First-principles data

Formula & Space group & Case & Method & Remark & Result \\
\hline
Pt₂RhRu & #123 & - & BEEF-vdW & - & K0 243 GPa \\
Cu₂ScLaO₄ & #164 & - & PBEsol & doubtful: two programs disagree under PBEsol & hole effective mass (harmonic mean over directions) 1.483 m0 \\
Th₄N₄Br₃Cl & #107 & - & PBEsol & - & orientationally averaged electronic relative permittivity εr,∞ 6.482; directionally averaged long-wavelength refractive index 2.546; optical anisotropy Δn (ne − no) -0.165 \\
rock-salt ScSe & #225 & +2% biaxial strain in the (001) plane, other dimensions held & LAK & - & density of electronic states g(E) within roughly 0.2 eV on either side of the Fermi level 0.675 states/eV per atom; Fermi-surface average of vF 6.080 10⁵ m/s; total energy per atom referenced to zero strain 10.06 meV per atom; mean biaxial stress (tension positive) 4.068 GPa \\
Al₃CuTi₂ & #65 & - & r2SCAN & - & density ρ 4.426 g/cm3; average nearest-neighbour interatomic distance 2.723 Å; a 3.781 Å; lattice parameter b 11.98 Å; c 3.980 Å; ⟨d⟩ from the Cu site to its 12 NNs 2.754 Å \\
NbW₂HfSi₄ & #25 & - & HSE06 & doubtful: it includes the strain energy of another functional's geometry & formation energy from the elements -0.19 eV/atom \\
chalcostibite CuSbS₂ & #62 & - & r2SCAN & - & frequency of the lowest Γ-point optical mode (negative values denote imaginary frequencies) 35.14 cm^-1 \\
MgCa₄S₅ & #71 & - & PBEsol & - & atomic volume 21.4 Å3/atom \\
CoRhSrP₂ & #119 & - & LDA & - & formation energy from the elements -0.96 eV/atom \\
Co4Cu5 & I4/mmm & on the lattice of Co4Pt5 & LDA & - & density of electronic states g(E) within roughly 0.2 eV on either side of the Fermi level 1.081 states/eV per atom; electron spin polarization in an energy window around EF -69.39 %; largest single-site spin moment (m_max) 1.691 μ_B \\
Zn₂SrO₃ & #71 & - & r2SCAN & - & CBM effective mass 0.30 m0 \\
GaAlN2 & R3m & +1.2% biaxial strain in the (0001) plane & optB88-vdW & - & atomic volume 11.4 Å3/atom \\